Simulation summary

compound & space group & case & theory & density of states within about 0.4 eV of the Fermi level [states/eV per atom] \\
\hline
tin carbide & P3m1 & N incorporated on the C sublattice (site 1 of 3), 8.33% N & LDA & 0.122 \\
SnPt$_{3}$S$_{2}$Se$_{6}$ & P3m1 & As incorporated on the Se sublattice (site 6 of 6), 1 in 24 & GFN1-xTB (tight binding) & 0.264 \\
1T-lithium titanium disulfide & - & neutral Li-on-Ti antisite defect, 36-atom cell & PBEsol & 0.366 \\
SnSi4Ge5 & Cm & neutral Ge vacancy (site 2 of 5), 30-atom cell & vdW-DF2 & 0.205 \\